First-principles data

Q: What does r²SCAN give for ordered InSn0.5Si0.5P2 in Fmm2, #42?
A: The K0 is 60 GPa.

Q: What does r2SCAN+rVV10 give for C25H27N3O4 in P1, #1?
A: The K0 is 11 GPa.

Task: estimate the r²SCAN result for BaSr2ZnO4 in Cmcm, #63.
Answer: K0 90 GPa

Task: estimate the r²SCAN result for TaW4Mo4 in I4/mmm.
Answer: K0 286 GPa